DFT results

formula, system, method, remark, result
H-covered Ge(111), "reaction Si3H8(g) + H* → SiH3* + Si2H6(g) (exchange with a surface group; the two bonds swap partners) at a surface Ge atom, 1.25 nm² cell", HSE06-D3(BJ)//r2SCAN+rVV10, not checked against measurements, activation energy with respect to the adsorbed reactant 2.10 eV; ETS relative to separated reactants 1.59 eV; reverse activation barrier measured from the adsorbed final state 2.39 eV; overall kinetic barrier for reaction and desorption (largest cumulative climb between any state and a later one) 2.10 eV
clean Mo(110) surface, "reaction SiMe(NMe2)3 → C7H20N3Si* + H* (by C-H scission; SiMe(NMe2)3 = tris(dimethylamino)(methyl)silane), 1.12 nm² cell", rev-vdW-DF2//r2SCAN+rVV10, r2SCAN+rVV10 missed its lab check on barriers, energy barrier with respect to the adsorbed state 0.39 eV; ETS relative to the separated reactants -1.06 eV
"methylated amorphous SiO2 (a model of SiOCH), with 2.8 Si-CH3 and 1.4 OH per nm²", "reaction O-H* + MoCp2H2 → O-MoH2(C5H5)* + CpH (MoCp2H2 = bis(cyclopentadienyl)dihydridomolybdenum), 1.45 nm² cell", HSE06-D3(BJ)//r2SCAN+rVV10, r2SCAN+rVV10 missed its lab check on barriers; one patch of a glass that a learned potential made; the slab may have a lower form, energy barrier with respect to the adsorbed state 1.99 eV; ETS relative to the separated reactants 0.98 eV
a-Si₂N₂O, "reaction Si-O + NH3 → Si-NH2 + H-O of one molecule with one Si-O bond, at the bond with the lowest transition state found", PBE0-D3(BJ) on r2SCAN+rVV10 geometries, "barely checked against measurements; a learned potential made the glass; probably about 0.2 eV too low, to judge by coupled cluster on molecules; the attacked bond doesn't fully break", ETS − E(lowest state of the molecule beside the bond) 1.28 eV
"Si₀.₅Ge₀.₅(100) surface with OH on the Si atom and H on the Ge atom of every dimer, on alternating sides of the dimer row", "etch step (*Ge)(*GeH)(*Si)Si(OH) + H2O(g) → (*GeH)(*Si)Si(OH)2 + *GeH (H2O breaking the Si-Ge back bond), at the Si that starts bonded to O at 1.66, Si at 2.36, Ge at 2.39 and Ge at 2.47 Å, whose 2.39 Å bond breaks, 1.22 nm² cell", HSE06-D3(BJ)//r2SCAN+rVV10 with a ωB97M-V cluster correction, r2SCAN+rVV10 missed its lab check on barriers; one random arrangement of the alloy, reaction barrier measured from the adsorbed initial state 1.60 eV; TS energy relative to isolated reactants 0.97 eV; reverse barrier height 1.27 eV
hydroxylated hexagonal La₂O₃(0001) at a coverage of 10.0 OH per nm², "reaction O-H* + ZrCp(NMe2)3 → O-Zr(C5H5)(NMe2)2* + HNMe2 (first ligand exchange), 1.20 nm² cell", r2SCAN+rVV10, this method missed its lab check on barriers, activation energy with respect to the adsorbed reactant 0.27 eV; ETS relative to separated reactants -1.17 eV; reverse activation barrier measured from the adsorbed final state 0.72 eV; overall kinetic barrier for reaction and desorption (largest cumulative climb between any state and a later one) 0.54 eV
"Si(100)-2×1:H, with a single H on every dimer atom", "reaction GeH4 → GeH3* + H* (opening one of the surface's Si-Si bonds), 1.18 nm² cell", ωB97M-V//r2SCAN+rVV10, r2SCAN+rVV10 missed its lab check on barriers, energy barrier with respect to the adsorbed state 2.68 eV; ETS relative to the separated reactants 2.42 eV
otherwise clean (101̄0)-oriented In₀.₂₅Ga₀.₇₅N surface, "reaction CH3* + H* → CH4(g) (recombinative desorption) at two bonded surface atoms (Ga-CH3 and N-H), 1.39 nm² cell", RPBE//r2SCAN+rVV10, r2SCAN+rVV10 missed its lab check on barriers; one random arrangement of the alloy, ΔE‡ 2.33 eV; reverse activation barrier measured from the adsorbed final state 1.14 eV
amorphous InGaZnO₄ with 6.9×10¹⁴ OH/cm², "reaction O-H* + TiCl4 → O-TiCl3* + HCl (first ligand exchange), 1.16 nm² cell", RPBE//r2SCAN+rVV10, r2SCAN+rVV10 missed its lab check on barriers; a barrierless path may exist; one patch of a glass that a learned potential made; other bonds change too, activation barrier relative to the start of the reaction pathway 1.12 eV; ETS relative to separated reactants 1.29 eV; reverse activation barrier measured from the adsorbed final state 0.56 eV; overall kinetic barrier for reaction and desorption (largest cumulative climb between any state and a later one) 1.29 eV
"GaN(10-10), with one OH on each top Ga and one H on each top N", "etch step *Ga + *NH2 + HF(g) → *Ga-F + NH3(g) (HF turning NH2 into NH3; once the site has reacted with 1 HF), 0.99 nm² cell", rev-vdW-DF2//r2SCAN+rVV10, not checked against measurements; a higher saddle may lie on the way; the saddle covers only a later part of the step, reaction barrier measured from the adsorbed initial state 1.14 eV; TS energy relative to isolated reactants 0.45 eV
bare Pd(111), "etch step CH3Cl(g) → CH3 (on 1 Pd) + Cl (on 3 Pd) (CH3Cl breaking its C-Cl bond), 1.05 nm² cell", rev-vdW-DF2//r2SCAN+rVV10, not checked against measurements; its electronic state is in doubt, "reaction barrier with respect to the adsorbed reactant 0.90 eV; transition state energy with respect to the separated reactants 0.39 eV; activation energy of the reverse reaction 1.66 eV; Ea,overall (largest rise from any state to a later one) 0.90 eV"
amorphous HfO₂ (6.7 F nm⁻²), "ligand transfer F* + AlCl(CH3)2 → CH3* + AlFCl(CH3), which hands CH3 to a top Hf atom (originally bonded to 5 F and 1 O), 1.19 nm² cell", r2SCAN+rVV10, "this method missed its lab check on barriers; one patch of a glass that a learned potential made; the barrier may be largely the molecule's release from another site; the surface is metastable, as it has a lower form", "reaction barrier with respect to the adsorbed reactant 0.83 eV; transition state energy with respect to the separated reactants -1.14 eV; reverse reaction barrier with the products still adsorbed 0.31 eV; overall barrier height with desorption, max(Ej − Ei) for state j after state i 2.31 eV"
clean W(110) surface, "reaction C5H13O2Si* → C3H7* + C2H6O2Si* at a full inhibitor layer of trimethoxy(propyl)silane (bound by Si(nPr)(OMe)3 → SiC5H13O2* + CH2O* + ½ H2; 2.0 per nm²), 1.48 nm² cell", optB88-vdW//r2SCAN+rVV10, r2SCAN+rVV10 missed its lab check on layers' densities and losses; an unconfirmed saddle, energy barrier to reaction 1.33 eV
amorphous Al₂O₃ with 7.2 OH per 100 Å² of surface, "reaction O-H* + Si2H6 → O-SiH3* + SiH4, 1.11 nm² cell", optB88-vdW//r2SCAN+rVV10, r2SCAN+rVV10 missed its lab check on barriers; includes a surface proton's move; one patch of a glass that a learned potential made; other bonds change too; the slab has a lower form, energy barrier with respect to the adsorbed state 1.05 eV
clean TiN(100), "reaction [C4H9S]* + Mo(C6H6)2 → [C4H9S]Mo(C6H6)* + C6H6 at a full inhibitor layer of butanethiol (bound by BuSH → C4H9S* + ½ H2; 5.6 per nm²), 1.78 nm² cell", optB88-vdW//r2SCAN+rVV10, "not checked against measurements; from a constrained structure, not a true saddle; its electronic state is in doubt; the reference layer relaxed to a lower form", energy barrier with respect to the adsorbed state 5.78 eV
"clean Si(001)-2×1 with one Ga atom at the nearest top-layer site of the same type, not bonded to the site", "reaction SiH2Cl2(g) → SiHCl2* + H* (dissociative adsorption) at the two atoms of one dimer (bare Si and bare Si), 2.36 nm² cell", r2SCAN+rVV10, this method missed its lab check on barriers, "activation energy with respect to the adsorbed reactant 0.36 eV; ETS relative to separated reactants -0.22 eV; activation energy of the reverse reaction 2.18 eV; Ea,overall (largest energy increase from any state to a later one) 0.36 eV"
bare TiC(100), "reaction SiMe3(NMe2) → SiMe3* + NMe2* (SiMe3(NMe2) = (dimethylamino)trimethylsilane), 1.21 nm² cell", rev-vdW-DF2//r2SCAN+rVV10, r2SCAN+rVV10 missed its lab check on barriers, energy barrier with respect to the adsorbed state 1.39 eV; ETS relative to the separated reactants 0.44 eV
GaF3(01-12) at its fivefold site, "ligand transfer F* + AlCl(CH3)2 → Cl* + AlF(CH3)2, which hands Cl to a top Ga atom (originally bonded to 5 F), 2.01 nm² cell", ωB97M-V//r2SCAN+rVV10, r2SCAN+rVV10 missed its lab check on barriers; no saddle was found; the ligand ends on another atom, reaction barrier with respect to the adsorbed reactant 1.79 eV
Pt(111) at a terrace loading of 3.7 F/nm², "etch step *PtF + *F → PtF2(g) (the Pt is an adatom, and takes F from the terrace), 1.07 nm² cell", RPBE//r2SCAN+rVV10, not checked against measurements; a higher saddle may lie on the way; its electronic state is in doubt, kinetic barrier 0.27 eV
amorphous Ta₂O₅ with 4.7 OH per 100 Å² of surface, "reaction Ru(acac)3 → Ru(acac)2* + acac* (Ru(acac)3 = tris(acetylacetonato)ruthenium), 1.27 nm² cell", optB88-vdW//r2SCAN+rVV10, r2SCAN+rVV10 missed its lab check on barriers; a lower path may exist; crowded by its periodic images; one patch of a glass that a learned potential made; other bonds change too; the saddle may be that of another motion; the slab has a lower form, energy barrier with respect to the adsorbed state 2.36 eV; ETS relative to the separated reactants 0.23 eV
clean Si(001)-(2×1) surface, "reaction PH3(g) → PH2* + H* (dissociative adsorption; PH2 goes to the Si atom and H to the P atom) at the two atoms of one dimer (bare Si and bare P), 2.36 nm² cell", rev-vdW-DF2//r2SCAN+rVV10, r2SCAN+rVV10 missed its lab check on barriers; a lower path may exist; the adsorbed state is at another site, activation energy with respect to the adsorbed reactant 0.97 eV
clean Co(0001) surface, "reaction AcOH → C2H3O2* + H* (by C-H scission; AcOH = acetic acid), 0.84 nm² cell", r2SCAN+rVV10, this method missed its lab check on barriers, energy barrier with respect to the adsorbed state 0.87 eV; ETS relative to the separated reactants 0.00 eV
clean AlAs(110) slab, "reaction SiH4(g) → SiH3* + H* (dissociative adsorption; SiH3 goes to the As atom and H to the Al atom) at two bonded surface atoms (bare Al and bare As), 1.36 nm² cell", RPBE//r2SCAN+rVV10, r2SCAN+rVV10 missed its lab check on barriers, ΔE‡ relative to the adsorbed reactants 0.87 eV; TS energy relative to isolated reactants 0.91 eV; activation barrier for the reverse reaction 1.01 eV; overall ΔE‡ (greatest rise from any state to any that follows it) 0.91 eV
clean Ru(0001) surface, "reaction [C2F3O2]* + HfCp(NMe2)3 → NMe2* + [C2F3O2]Hf(C5H5)(NMe2)2* (HfCp(NMe2)3 = (cyclopentadienyl)tris(dimethylamido)hafnium) at a full inhibitor layer of CF3COOH (bound by CF3COOH → C2O2F3* + ½ H2; 6.3 per nm²), less one molecule per cell,, 1.57 nm² cell", optB88-vdW//r2SCAN+rVV10, "not checked against measurements; from a constrained structure, not a true saddle; the adsorbed precursor is ionized, so this holds only at about one per cell", energy barrier with respect to the adsorbed state 4.76 eV